Simulation summary

* bare Ru(0001) surface relative to amorphous HfO2 with 6.7 OH nm⁻², initial uptake of tetrakis(dimethylamido)hafnium after the inhibitor butylphosphonic acid (100 Pa; a full layer wherever it stays), under 10 Pa of precursor: transition-state theory on r2SCAN+rVV10 (no better than guessing on published processes) (remark: this method missed its lab check on sticking probabilities; first steps on ideal surfaces, not a film's selectivity; one patch of a glass that a learned potential made; this approach missed its lab check on selectivity; uptake on HfO2 is rough; uptake on Ru(0001) may be too low) base-10 logarithm of the uptake rate on Ru(0001) relative to HfO2 at 150 °C -60.6, base-10 logarithm of the uptake rate on Ru(0001) relative to HfO2 at 250 °C -48.8